Computed values

Within r2SCAN+rVV10, SiS2(100) surface in P21/c (outermost layer S, subsurface S and Si) is found to have an E_surf of 0.12 J/m2.